First-principles data

Within transition-state theory on rev-vdW-DF2//r²SCAN+rVV10, bis(cyclopentadienyl)dimethylhafnium adsorbed on a full inhibitor layer of pyridine (bound by pyridine → pyridine*; 2.5 per nm²), less one molecule per cell, on bare Ru(0001) slab (1.57 nm² cell) (remark: not checked against measurements; with estimated vibrations) is found to have an Arrhenius E_des for intact molecular desorption at 250 °C of 1.52 eV, a log10(k_des/s⁻¹) for molecular desorption at 150 °C of 2.2, a log10(k_des/s⁻¹) for molecular desorption at 250 °C of 5.7 and a log10(k_des/s⁻¹) for molecular desorption at 350 °C of 8.0.
Within transition-state theory on ωB97M-V//r²SCAN+rVV10, HfCl4 adsorbed on a full inhibitor layer of benzotriazole (bound by benzotriazole + OH* → C6H4N3* + H2O; 2.1 per nm²) on amorphous SiO2 with 4.1×10¹⁴ OH/cm² (1.45 nm² cell) (remark: not checked against measurements; one patch of a glass that a learned potential made; the slab has a lower form; with estimated vibrations) is found to have an Arrhenius E_des for intact molecular desorption at 250 °C of 1.23 eV, a log10(k_des/s⁻¹) for molecular desorption at 150 °C of 2.7, a log10(k_des/s⁻¹) for molecular desorption at 250 °C of 5.5 and a log10(k_des/s⁻¹) for molecular desorption at 350 °C of 7.4.
Methoxo(methyl)bis(methylcyclopentadienyl)hafnium adsorbed on a full inhibitor layer of butanethiol (bound by BuSH → C4H9* + S* + ½ H2; 2.7 per nm²) on bare W(110) slab (1.48 nm² cell) was studied in transition-state theory on rev-vdW-DF2//r²SCAN+rVV10 (remark: not checked against measurements; with estimated vibrations), where its Arrhenius E_des for intact molecular desorption at 250 °C equals 0.70 eV, its log10(k_des/s⁻¹) for molecular desorption at 150 °C equals 10.4, its log10(k_des/s⁻¹) for molecular desorption at 250 °C equals 12.0 and its log10(k_des/s⁻¹) for molecular desorption at 350 °C equals 13.1.
(cyclopentadienyl)tris(dimethylamido)hafnium adsorbed on a full inhibitor layer of 2,2,6,6-tetramethyl-3,5-heptanedione (enol) (bound by Hthd → C11H19O2* + ½ H2; 1.3 per nm²), less one molecule per cell, on bare Cu(111) slab (1.48 nm² cell) was studied in transition-state theory on optB88-vdW//r²SCAN+rVV10 (remark: not checked against measurements; with estimated vibrations), where its Arrhenius E_des for intact molecular desorption at 250 °C equals 1.47 eV, its log10(k_des/s⁻¹) for molecular desorption at 150 °C equals 1.6, its log10(k_des/s⁻¹) for molecular desorption at 250 °C equals 5.0 and its log10(k_des/s⁻¹) for molecular desorption at 350 °C equals 7.2.
Within transition-state theory on HSE06-D3(BJ)//r²SCAN+rVV10, bis(ethylcyclopentadienyl)ruthenium adsorbed on a full inhibitor layer of benzoic acid (bound by PhCOOH + NH2* → C7H5O2* + NH3; 4.3 per nm²) on amorphous Si3N4 with 4.3 NH2 and 4.3 NH per nm² (1.16 nm² cell) (remark: not checked against measurements; one patch of a glass that a learned potential made; the slab has a lower form; with estimated vibrations) is found to have an Arrhenius E_des for intact molecular desorption at 250 °C of 0.64 eV, a log10(k_des/s⁻¹) for molecular desorption at 150 °C of 10.6, a log10(k_des/s⁻¹) for molecular desorption at 250 °C of 12.1 and a log10(k_des/s⁻¹) for molecular desorption at 350 °C of 13.1.
Within transition-state theory on ωB97M-V//r²SCAN+rVV10, MoO2Cl2 adsorbed on a full inhibitor layer of benzenethiol (bound by PhSH + OH* → C6H5S* + H2O; 2.7 per nm²), less one molecule per cell, on amorphous Al2O3 with 7.2×10¹⁴ OH/cm² (1.11 nm² cell) (remark: not checked against measurements; one patch of a glass that a learned potential made; the slab has a lower form; with estimated vibrations) is found to have an Arrhenius E_des for intact molecular desorption at 400 °C of 1.12 eV, a log10(k_des/s⁻¹) for molecular desorption at 250 °C of 6.5, a log10(k_des/s⁻¹) for molecular desorption at 400 °C of 8.9 and a log10(k_des/s⁻¹) for molecular desorption at 550 °C of 10.4.
Bis(ethylcyclopentadienyl)ruthenium adsorbed on a full inhibitor layer of aniline (bound by aniline + OH* → C6H6N* + H2O; 4.2 per nm²) on amorphous HfO2 with 6.7×10¹⁴ OH/cm² (1.19 nm² cell) was studied in transition-state theory on rev-vdW-DF2//r²SCAN+rVV10 (remark: not checked against measurements; one patch of a glass that a learned potential made; with estimated vibrations), where its Arrhenius E_des for intact molecular desorption at 250 °C equals 0.57 eV, its log10(k_des/s⁻¹) for molecular desorption at 150 °C equals 11.4 and its log10(k_des/s⁻¹) for molecular desorption at 250 °C equals 12.8.
Within transition-state theory on r²SCAN+rVV10, tetrakis(dimethylamido)zirconium adsorbed on a full inhibitor layer of bis(dimethylamino)dimethylsilane (bound by SiMe2(NMe2)2 → SiC4H12N* + C2H6N*; 1.1 per nm²) on bare TiN(100) surface (1.78 nm² cell) (remark: not checked against measurements; with estimated vibrations) is found to have an Arrhenius E_des for intact molecular desorption at 250 °C of 0.75 eV, a log10 of the pre-exponential for desorption of the adsorbed molecule without reaction, in s⁻¹, at 250 °C of 19.0, a log10(k_des/s⁻¹) for molecular desorption at 150 °C of 10.0, a log10(k_des/s⁻¹) for molecular desorption at 250 °C of 11.7 and a log10(k_des/s⁻¹) for molecular desorption at 350 °C of 12.9.
MoCl5 adsorbed on a full inhibitor layer of 1-octanethiol (bound by OctSH → C8H17S* + ½ H2; 5.9 per nm²), less one molecule per cell, on bare Mo(110) slab (1.54 nm² cell) was studied in transition-state theory on r²SCAN+rVV10 (remark: not checked against measurements; each molecule is taken to wait as the bound ion; it binds more strongly between the inhibitors; the adsorbed precursor is ionized, so this holds only at about one per cell; the reference layer relaxed to a lower form; with estimated vibrations), where its Arrhenius E_des for intact molecular desorption at 400 °C equals 1.42 eV, its log10 of the pre-exponential for desorption of the adsorbed molecule without reaction, in s⁻¹, at 400 °C equals 16.8, its log10(k_des/s⁻¹) for molecular desorption at 250 °C equals 3.1, its log10(k_des/s⁻¹) for molecular desorption at 400 °C equals 6.2 and its log10(k_des/s⁻¹) for molecular desorption at 550 °C equals 8.1.